Simulation summary

Calculations on SrMgAgAuZn in C2 with r²SCAN yield a density of states within about 0.4 eV of the Fermi level of 0.443 states/eV per atom.
With GGA-PBEsol, we obtain for a slab cut parallel to the (100) plane of Ba2SrS3 (about 11 Å thick ({110} on the underlying cubic axes), with Ca for the outermost Ba) an electron affinity of 2.75 eV.